Calculated properties

## Cu6InSn [#123], +1% biaxial strain parallel to (001)
DFT-PBE results
out-of-plane strain normal to (001): -1.082 %

## orthorhombic ZnGeN2 [Pna21], +3% biaxial strain in the (001) plane
DFT-PBEsol results
remark: doubtful
out-of-plane strain normal to (001): -1.500 %

## β-tin-type indium monoantimonide, -0.5% biaxial strain parallel to (001)
DFT-r2SCAN results
out-of-plane strain normal to (001): 0.386 %

## ScSbGe2Te2 [#99], -0.5% biaxial strain parallel to (001)
DFT-PBEsol results
out-of-plane strain normal to (001): 0.463 %

## HfCoNiSi2 [I-4m2], +1.2% biaxial strain in the (001) plane
DFT-PBEsol results
out-of-plane strain normal to (001): -1.198 %

## Fe4CoPt3 [#139], +1.2% biaxial strain parallel to (001)
DFT-PBE results
out-of-plane strain normal to (001): -1.419 %

## chalcopyrite zinc germanium diarsenide, +1.5% biaxial strain parallel to (001)
DFT-r2SCAN results
out-of-plane strain normal to (001): -1.402 %

## KMnP [#129], +3% biaxial strain parallel to (001)
DFT-PBE results
remark: not the ground state
out-of-plane strain normal to (001): -1.780 %

## Ti4Nb3Al9 [#123], -2% biaxial strain parallel to (001)
DFT-PBEsol results
out-of-plane strain normal to (001): 1.796 %

## TiTaN2 [#123], +2% biaxial strain parallel to (001)
DFT-PBEsol results
out-of-plane strain normal to (001): -0.676 %

## Na3VO4 (trisodium orthovanadate) [#121], +2.4% biaxial strain parallel to (001)
DFT-PBEsol results
out-of-plane strain normal to (001): -3.313 %

## TiNbRu2 [#123], +2% biaxial strain parallel to (001)
DFT-PBEsol results
out-of-plane strain normal to (001): -2.199 %